| Compound | Symmetry | Case | Method | Remark | Result |
|---|---|---|---|---|---|
| monoclinic CaBi2O4 | No. 12 | native oxygen interstitial (O_i) | r²SCAN with HSE06 band edges | - | unpaired electron number in the q = +2 state 0.00; unpaired electron number in the q = 0 state 0.00; unpaired electron number in the q = -1 state 1; unpaired electron number in the q = -2 state 0.00 |
| cubic NaYRuH6 | No. 216 | native yttrium interstitial (Y_i) | r²SCAN with HSE06 band edges | further charges may be stable | unpaired electron number in the q = +3 state 0.00; unpaired electron number in the q = +2 state 1; unpaired electron number in the q = +1 state 2 |
| zinc-blende InAs | F-43m | Sn on As's site | r²SCAN+rVV10 with HSE06 band edges | further charges may be stable | unpaired electron number in the q = 0 state 1 |
| BaSi4O9 | P-6c2 | O vacancy, site 12l at 0.11 0.44 0.11 | r²SCAN with HSE06 band edges | further charges may be stable | unpaired electron number in the q = +2 state 0.00; unpaired electron number in the q = +1 state 1; unpaired electron number in the q = 0 state 0.00 |